Calculated properties

We ran r2SCAN+rVV10 on the band of the O-H stretch of weakly hydrogen-bonded OH bonded to Si (the higher in wavenumber of 2 such; 3 modes per cell) at the reacting site before the step O-H* + Hf(OMe)4 → O-Hf(OMe)3* + MeOH on α-cristobalite SiO2(101) with 4.9 single silanols per nm² (1.6 nm² cell) (remark: not checked against measurements) and found that its infrared band strength per cell for out-of-plane polarisation is 12 km/mol.